Calculated properties

Compound & Symmetry & Case & Method & Remark & Energy of the highest saddle above the substitutional guest [eV] \\
\hline
Ta & Im$\bar{3}$m & cobalt hopping between interstitial positions & PBEsol on r²SCAN geometries & the same calculation in r2SCAN missed its lab check & 2.60 \\
Zr & P6$_3$/mmc & ruthenium hopping between interstitial positions & r2SCAN & this method missed its lab check & 0.81 \\